Au2GaSi2 (space group C2/m)
functional: r2SCAN
energy of formation: -0.08 eV per atom

MnHf<sub>2</sub>TaN<sub>5</sub> (space group #12)
functional: r2SCAN
energy of formation: -1.43 eV per atom

Cd4MnFe4Al6S20 (space group I-42m)
functional: r2SCAN
energy of formation: -0.93 eV per atom

Sm<sub>4</sub>SeS<sub>3</sub> (space group #12)
functional: r2SCAN
energy of formation: -2.25 eV per atom

In3O5 (space group P21/c)
functional: r2SCAN
energy of formation: -1.64 eV per atom

ScAg3GaBi3 (space group P4mm)
functional: r²SCAN+rVV10
energy of formation: -0.17 eV per atom

NaIn<sub>3</sub>Al<sub>4</sub>Se<sub>8</sub> (space group #1)
functional: r²SCAN+rVV10
energy of formation: -0.89 eV per atom

Fe2AlB2 (space group P4/mbm)
functional: r2SCAN
energy of formation: -0.30 eV per atom

YInW<sub>2</sub>N<sub>6</sub> (space group #47)
functional: r2SCAN
energy of formation: -0.51 eV per atom

HfMo<sub>2</sub>Mn (space group #225)
functional: r2SCAN
energy of formation: 0.20 eV per atom

Cu5AlO4 (space group P-3m1)
functional: r2SCAN
energy of formation: -1.14 eV per atom

Ag<sub>3</sub>ScO<sub>3</sub> (space group #167)
functional: r2SCAN
energy of formation: -1.43 eV per atom

Zr<sub>3</sub>O<sub>5</sub>(O<sub>2</sub>) (space group #11)
functional: r²SCAN+rVV10
energy of formation: -3.32 eV per atom

CaPtOF2 (space group P21/c)
functional: r2SCAN
energy of formation: -2.65 eV per atom

CsTaS<sub>4</sub> (space group #4)
functional: HSE06
energy of formation: -1.06 eV per atom

Cu<sub>18</sub>Zn<sub>2</sub>O<sub>15</sub> (space group #88)
functional: r²SCAN+rVV10
energy of formation: -0.73 eV per atom

InTi<sub>3</sub>N<sub>5</sub> (space group #2)
functional: r2SCAN
energy of formation: -1.26 eV per atom

TlNi<sub>2</sub>Te<sub>3</sub> (space group #164)
functional: r²SCAN+rVV10
energy of formation: -0.26 eV per atom

Ta (space group Fm-3m)
functional: r2SCAN
energy of formation: 0.24 eV per atom

Sr<sub>2</sub>Mg<sub>3</sub>S<sub>5</sub> (space group #139)
functional: r2SCAN
energy of formation: -1.73 eV per atom

Ta<sub>4</sub>Nb<sub>2</sub>O<sub>15</sub> (space group #12)
functional: r2SCAN
energy of formation: -3.01 eV per atom

Sn<sub>2</sub>MoTe<sub>5</sub> (space group #2)
functional: r²SCAN+rVV10
energy of formation: -0.24 eV per atom

AgGa<sub>2</sub>ZrO<sub>6</sub> (space group #7)
functional: r2SCAN
energy of formation: -2.14 eV per atom

Fe<sub>4</sub>As<sub>2</sub>O<sub>9</sub> (space group #150)
functional: r²SCAN+U+rVV10
energy of formation: -1.55 eV per atom